First-principles data

crystal; space group; case; method; density of states within about 0.4 eV of the Fermi level [states/eV per atom]
trigonal Hf4N6TiZr; P3; -; vdW-DF2; 0.294
monoclinic BInIrNi2; P2/m; P at the B position, 1/6 substitution; r2SCAN meta-GGA; 0.443